Simulation summary

Q: What does harmonic transition-state theory on optB88-vdW//rev-vdW-DF2 give for HCOOH* → CHOH* + O* on Mo(321) precovered with 7.2 Cl/nm² (in-plane cell area 1.11 nm²) (remark: the same calculation in rev-vdW-DF2 missed its lab check on clean surfaces' barriers; the layer rearranges into a higher form than its reference, and a lower one may exist)?
A: The log10 k_fwd (s⁻¹) at 200 °C is 10.0, the log10 k_fwd (s⁻¹) at 300 °C is 10.5, the log10 k_fwd (s⁻¹) at 400 °C is 10.9 and the log10 of the reverse reaction rate per site in s⁻¹ at unit coverages and 300 °C is 1.2.

Task: estimate the harmonic transition-state theory on optB88-vdW//rev-vdW-DF2 result for the reaction Ir(EtCp)(chd)* + O* → Ir(chd)* + cyclo[C(CH2CH3)(O)CHCHCHCH]* on Ir(211) precovered with 7.7 O per nm² (1.82 nm² cell, chd: 1,3-cyclohexadiene) (remark: the same calculation in rev-vdW-DF2 missed its lab check on clean surfaces' barriers; an adsorbate's ring lies on the surface, and has nearly left its metal; the path may rise further; only an estimate, as no saddle converged; may be too fast, as any rise to the separated fragments isn't counted).
Answer: log10 of the forward rate constant in s⁻¹ at 200 °C, per site at unit coverages -9.0, log10 of the forward rate constant in s⁻¹ at 300 °C, per site at unit coverages -4.7 and log10 of the forward rate constant in s⁻¹ at 400 °C, per site at unit coverages -1.8